* IrRhCrW in Pmmm: DFT (r2SCAN) mean Bader basin volume (W) 13.7 Å³, mean Bader basin volume (Cr) 9.6 Å³, mean Bader basin volume (Rh) 15.1 Å³, mean Bader basin volume (Ir) 17.5 Å³